Calculated properties

## amorphous In-Zn oxide (In:Zn = 5:1), In atom (bonded to 6 O; 3.65 Å from the defect) at an O vacancy holding two H (charge 0; as two H on metals; the missing O was bonded to 3 In; nearest metals In at 2.0 Å, In at 2.1 Å, In at 2.3 Å, In at 2.8 Å and In at 3.3 Å)
r²SCAN results
remark: such values missed their lab check, which had only other elements; a learned potential made the glass; the sign means little, as η is near 1
¹¹⁵In NQCC (C_Q): -196 MHz
η$_{Q}$: 0.91

## the L12 Al3Sc(111) / 8.1 Si atoms per nm² / L12 Al3Sc(111) junction, listed from the bottom up, close-packed rows parallel, the two leads twinned
LAK + Landauer transport results
remark: the same calculation in r2SCAN missed its lab check on sharp joins of pure metals; an idealized interface
specific resistance (resistance × area): 0.989 fΩ m²
1 − T̄ (T̄ = mean electron transmission probability): 34.8 %
area-normalised Landauer conductance, G/A: 0.3520 ×10¹⁵ S/m²

## reaction Mo((CH3)3CN)(N(CH3)2)* → Mo(N(CH3)2)* + (CH3)3CN* on Si-terminated Mo3Si(110)
harmonic transition-state theory on rev-vdW-DF2 results
remark: this method missed its lab check on barriers; the barrier may be too low, as DFT didn't follow the whole path
decadic logarithm of the forward rate coefficient in s⁻¹ at 200 °C: 2.7
decadic logarithm of the forward rate coefficient in s⁻¹ at 300 °C: 4.6
decadic logarithm of the forward rate coefficient in s⁻¹ at 400 °C: 6.0
log10(k$_{rev}$/s⁻¹) at 300 °C, per site at unit coverages: 7.2

## hexagonal Ti (space group No. 194), open [1-100] step on the (0001) surface, average of the two alternating single-layer steps on the unreconstructed stepped (11-24) surface with 2.9 Å wide terraces
PBEsol results
remark: the same calculation in r2SCAN+rVV10 missed its lab check
step energy per repeat unit along the edge: 672 meV
step line energy: 133.9 meV/Å

## monoclinic HfO$_{2}$, S replacing O (S$_{O}$), on O bonded to 3 Hf at 2.08 Å on average, magnetization 0 μB per cell at charge +2 and 1 μB per cell at charge +1
DD-r2SCAN results
remark: it has rearranged away from the named sites; a lower electronic state was found; one charge is never the lowest (negative U); the host also self-traps holes; such values missed their lab check
vertical luminescence energy for valence-band hole capture, initial defect charge +1: 0.41 eV
vertical optical ionization energy, hole to the valence band, initial charge state +2: 5.24 eV

## a-InGaZnO$_{4}$ (cooling rate 3 K/ps), Ga atom (with a share of the trapped electrons; neighbours O at 1.87, 1.87 and 1.98 Å; nearest metal In at 2.60 Å; 1.51 Å from the defect) at an O vacancy holding one H (charge -1; as H on metal; the missing O was bonded to 2 In and 1 Ga; nearest metals Ga at 1.5 Å, In at 1.8 Å, In at 2.3 Å, Zn at 3.1 Å and Zn at 3.2 Å)
LAK ΔSCF on r2SCAN geometries results
remark: not checked against measurements; a learned potential made the glass; it may ionize in a larger cell; metals trap two of the electrons, and in HSE06 such forms are almost never as stable as charge +1; without the cell's charged background, about 0.2 eV higher per unit of positive charge
Ga 2p core-level shift (CLS) from the mean Ga binding energy in the pristine film: -0.59 eV

## t-phase HfO$_{2}$ (P42/nmc) with 6.25% Y (cation-site basis) and 1.56% compensating O vacancies (O-site basis), cell and ions relaxed to zero stress, single Hf$_{30}$Y$_{2}$O$_{63}$ SQS cell
r²SCAN results
remark: the same calculation in r2SCAN+rVV10 missed its lab check; the tetragonal cell has distorted in this method
energy referenced to the polar Pca21 structure: 42.1 meV per formula unit

## non-crystalline In-Zn oxide of metal composition In:Zn = 1:2, Zn atom (neighbours O at 1.94, 1.95 and 1.96 Å; H at 1.78 Å; nearest metal Zn at 3.12 Å; 1.78 Å from the defect) at an O vacancy holding two H (charge 0; as two H on metals; the missing O was bonded to 4 In; nearest metals In at 2.3 Å, In at 2.6 Å, In at 2.6 Å, In at 2.8 Å and Zn at 3.0 Å)
LAK on r2SCAN geometries results
remark: such values missed their lab check; a learned potential made the glass
C_Q(⁶⁷Zn): 23.3 MHz
η$_{Q}$: 0.47

## ZrB2 (space group P6/mmm), AlB2-type structure, in shear on (10-10) along [0001], other stresses relaxed
r²SCAN results
energy increase ΔE relative to the unsheared crystal at 21% shear strain: 328.2 meV per atom
energy increase ΔE relative to the unsheared crystal at 24.5% shear strain: 431.1 meV per atom
energy increase ΔE relative to the unsheared crystal at 26.2% shear strain: 485.5 meV per atom
energy increase ΔE relative to the unsheared crystal at 27.1% shear strain: 513.0 meV per atom

## gas-phase electron-impact dissociative ionization AlCl$_{2}$ + e⁻ → Cl⁺ + AlCl + 2e⁻
ωB97M-V//ωB97X-D3(BJ) results
remark: not checked against measurements
thermochemical threshold at 0 K: 15.83 eV

## bilayer of α-In2Se3 (fourfold side down) sliding from AbBcA BaAcB to AbBcA CbBaC stacking, atomic planes listed from the bottom, A/B/C for anions and a/b/c for cations
LDA results
remark: not checked against measurements; a layer's own planes slip at some shifts, so it may keep its form only by symmetry
a (fixed at the monolayer value): 3.982 Å

## hydrolysis of the Ge–H bond in the germanium cluster model Ge(GeH$_{3}$)$_{2}$(OH)–H in aqueous solution, direct mechanism in pure water, no adduct, 3 extra explicit H2O
ωB97M-V/C-PCM//B3LYP-D4 results
remark: this method missed its lab check
relative Gibbs energy of the pre-reactive complex (25 °C, separated reactants as zero): 22.2 kJ mol⁻¹
transition-state Gibbs energy with respect to the separated reactants at 25 °C (Ge-O bond forming, Ge-H bond breaking, 3 hydrogen transfers): 175.6 kJ mol⁻¹
ΔG of the product complex vs. separated reactants (25 °C): 3.8 kJ mol⁻¹